Calculated properties

- NaTl-type LiCd [Fd-3m]: RPBE (remark: doubtful: it includes the strain energy of another functional's geometry) enthalpy of formation -0.25 eV atom⁻¹